Task: estimate the DFT-HSE06 result for K$_2$CaSnO$_4$ in No. 57.
Answer: calculated band gap E$_g$ 4.44 eV

Q: What does HSE06 with spin-orbit coupling give for K$_3$Na$_2$In$_4$I$_9$ in No. 139?
A: The calculated band gap E$_g$ is 1.81 eV.

Q: What does DFT-HSE06 give for KIrO$_2$ in No. 194?
A: The calculated band gap E$_g$ is 3.37 eV.

Task: estimate the PBE0 result for Cs$_2$Rb$_3$Sr$_2$Ta$_2$O$_8$F$_3$ in No. 12.
Answer: calculated band gap E$_g$ 5.67 eV